With r2SCAN and r2SCAN+rVV10, we obtain for TlHoS2 (space group R-3m) an ε(0) of 21.9.
Calculations on Cd(H$_{2}$PO$_{3}$)$_{2}$·H$_{2}$O (space group P$\bar{1}$) with r2SCAN and r2SCAN+rVV10 yield an ε(0) of 6.0.
With r2SCAN and r2SCAN+rVV10, we obtain for RbLuSe2 (space group R-3m) an ε(0) of 10.9.
Calculations on double perovskite Ca$_{2}$InSbO$_{6}$ with r²SCAN yield an ε(0) of 15.9.
Calculations on o'-P2O5 (space group Pnma) with r2SCAN and r2SCAN+rVV10 yield an ε(0) of 5.6.
Calculations on Ag2AlBS4 (space group I-4) with r²SCAN yield an ε(0) of 8.5.
Calculations on olivine-type LiCoPO$_{4}$ with r2SCAN+U and HSE06 yield an ε(0) of 8.0.
Calculations on ordered PtTe$_{0.5}$Se$_{1.5}$ (space group C2/m) with r2SCAN and r2SCAN+rVV10 yield an ε(0) of 16.6.